Simulation summary

Within DFT (PBEsol), tin-site silicon in ordered ZnSn0.5Ge0.5As2 in I-4 (1 in 5) is found to have a calculated E_gap (HOMO-LUMO) of 0.142 eV.
Within BEEF-vdW, ordered NbAs0.25P0.75 in Pmm2 is found to have a calculated E_gap (HOMO-LUMO) of 0.000 eV.
Silicon-site niobium (site 2 of 4) in silicon dioxide (SiO2) in P1 (12.5% Nb) was studied in DD-RSH-CAM, where its calculated E_gap (HOMO-LUMO) equals 6.820 eV and its net spin magnetisation per cell equals 1 μB.
Within rSCAN, tin-site gold (next to 3 S and 3 Se) in Pb3 S4 Se2 Sn3 in P-1 (1 in 9) is found to have a calculated E_gap (HOMO-LUMO) of 0.000 eV.
Silicon-site titanium in beta-moly disilicide (1 in 18) was studied in DFT (PBEsol), where its calculated E_gap (HOMO-LUMO) equals 0.000 eV.
Lanthanum-site molybdenum in fergusonite lanthanum orthoniobate (1 in 4) was studied in hybrid DFT (HSE06), where its calculated E_gap (HOMO-LUMO) equals 2.650 eV and its net spin magnetisation per cell equals 3 μB.
The neutral arsenic vacancy in As1 Cs1 P2 Zn4 in P4/mmm (32-atom cell) was studied in MS0 (remark: doubtful: the moment doesn't fit the electron count, so bands are partly filled on this k-mesh), where its calculated E_gap (HOMO-LUMO) equals 0.000 eV.
The neutral sulfur vacancy (site 4 of 4) in Hf2 Pt1 S4 Se2 in P3m1 (36-atom cell) was studied in vdW-DF2 (remark: doubtful: the moment doesn't fit the electron count, so bands are partly filled on this k-mesh), where its calculated E_gap (HOMO-LUMO) equals 0.000 eV.
Germanium-site magnesium in orthorhombic copper metagermanate (1 in 6) was studied in hybrid DFT (HSE06) (remark: not the ground state), where its calculated E_gap (HOMO-LUMO) equals 1.084 eV, its net spin magnetisation per cell equals 4 μB and its maximum atom-resolved spin moment equals 0.773 μB.
Fe substituting for Bi (site 4 of 4) in Bi8Te3 in C2/m (1 in 24) was studied in HSE03 (remark: doubtful: the moment doesn't fit the electron count, so bands are partly filled on this k-mesh), where its calculated E_gap (HOMO-LUMO) equals 0.000 eV, its net spin magnetisation per cell equals 3.5 μB and its maximum atom-resolved spin moment equals 3.405 μB.
Oxygen-site phosphorus (3-fold site) in PrC3O6H3 in R3m (1 in 12) was studied in HSEsol, where its calculated E_gap (HOMO-LUMO) equals 1.742 eV, its net spin magnetisation per cell equals 3 μB and its maximum atom-resolved spin moment equals 1.917 μB.
Tin-site vanadium in BCTSe (BaCu2SnSe4) in Ama2 (1 in 4) was studied in DFT (PBEsol), where its calculated E_gap (HOMO-LUMO) equals 0.000 eV.
Within hybrid DFT (HSE06), a neutral iridium antisite on the manganese site in Ir1 Mn1 O4 in I4_1md (24-atom cell) (remark: doubtful: the cells may be in different spin or electronic states, so their differences needn't come from the stated change) is found to have a calculated E_gap (HOMO-LUMO) of 0.000 eV, a net spin magnetisation per cell of 0.500 μB and a maximum atom-resolved spin moment of 2.934 μB.
The neutral beryllium vacancy in As3 Be4 Rb1 in P4/mmm (32-atom cell) was studied in r2SCAN+D3(BJ)-ATM, where its calculated E_gap (HOMO-LUMO) equals 0.000 eV.
C1 Ge7 Si4 Sn4 in P1 was studied in DFT (r2SCAN), where its calculated E_gap (HOMO-LUMO) equals 0.000 eV.
Within DFT (r2SCAN), ordered In0.75Ga0.25As0.5Sb0.5 in C2 is found to have a calculated E_gap (HOMO-LUMO) of 0.071 eV.
Within DFT (PBEsol), Au substituting for Fe (site 2 of 2) in FeSi2 in Cmce (1 in 8) (remark: doubtful: the moment doesn't fit the electron count, so bands are partly filled on this k-mesh) is found to have a calculated E_gap (HOMO-LUMO) of 0.000 eV.
The neutral selenium vacancy (site 5 of 8) in Cd3 Pb4 Se8 Sn1 in Pm (32-atom cell) was studied in DFT (PBEsol), where its calculated E_gap (HOMO-LUMO) equals 0.183 eV.
The neutral gallium vacancy (next to 3 As and 1 Sb) in As5 Ga4 In2 Sb1 in C2 (24-atom cell) was studied in DFT (PBEsol) (remark: doubtful: it relaxed to a cell whose proportions differ from the given one's by over 8%), where its calculated E_gap (HOMO-LUMO) equals 0.000 eV.
The neutral silver vacancy in potassium tetrafluoroargentate (KAgF4) in I4/mcm (24-atom cell) was studied in DD-r2SCANH, where its calculated E_gap (HOMO-LUMO) equals 3.253 eV, its net spin magnetisation per cell equals 3 μB and its maximum atom-resolved spin moment equals 0.649 μB.
Calcium-site titanium (11-fold site) in Ca3 O1 Si1 in Imma (16.7% Ti) was studied in hybrid DFT (HSE06), where its calculated E_gap (HOMO-LUMO) equals 0.000 eV, its net spin magnetisation per cell equals 2 μB and its maximum atom-resolved spin moment equals 1.464 μB.
N substituting for S (site 4 of 5) in W3MoS5Te3 in Pm (1 in 10) was studied in rVV10, where its calculated E_gap (HOMO-LUMO) equals 0.000 eV.
A neutral antimony antisite on the gallium site (site 6 of 7) in ordered Ga0.875Al0.125As0.125Sb0.875 in R3m (48-atom cell) was studied in hybrid DFT (HSE06), where its calculated E_gap (HOMO-LUMO) equals 0.000 eV.
Within r2SCAN+rVV10, tin-site tantalum (site 1 of 2) in Pt1 Se8 Sn2 Ti1 in P3m1 (1 in 6) is found to have a calculated E_gap (HOMO-LUMO) of 0.000 eV.
Within DFT (LDA), zinc-site cadmium in As4 In2 Sn1 Zn1 in I-42m (1 in 4) is found to have a calculated E_gap (HOMO-LUMO) of 0.000 eV.
Gold-site copper in Al1 Au2 Zr3 in Fd-3m (1 in 8) was studied in DFT (PBEsol), where its calculated E_gap (HOMO-LUMO) equals 0.000 eV.
The neutral phosphorus vacancy (site 2 of 2) in ordered InP0.6Sb0.4 in C2 (40-atom cell) was studied in mBEEF, where its calculated E_gap (HOMO-LUMO) equals 0.000 eV.
Zinc-site sodium in chalcopyrite zinc tin diarsenide in I-42d (1 in 8) was studied in DFT (LDA), where its calculated E_gap (HOMO-LUMO) equals 0.000 eV.
Within HSE06+D3(BJ), a neutral germanium antisite on the selenium site (site 1 of 7) in ordered Sn0.5Ge0.5S0.25Se1.75 in P3m1 (36-atom cell) (remark: doubtful: a label or description may not fit the structure that was computed) is found to have a calculated E_gap (HOMO-LUMO) of 0.123 eV.
The neutral silver vacancy (11-fold site) in Ag5 F8 In1 in I-4 (28-atom cell) was studied in HSEsol, where its calculated E_gap (HOMO-LUMO) equals 1.167 eV, its net spin magnetisation per cell equals 1 μB and its maximum atom-resolved spin moment equals 0.578 μB.
Within hybrid DFT (HSE06), calcium-site yttrium in calcium dioxide (CaO2) in C2/c (12.5% Y) (remark: doubtful: the k-mesh, or the interpolation on it, may be too coarse) is found to have a calculated E_gap (HOMO-LUMO) of 0.232 eV.
Within hybrid DFT (HSE06), magnesium-site gold in Ag2 Ge1 Mg1 O4 in I-4 (1 in 4) is found to have a calculated E_gap (HOMO-LUMO) of 1.119 eV, a net spin magnetisation per cell of 1 μB and a maximum atom-resolved spin moment of 0.346 μB.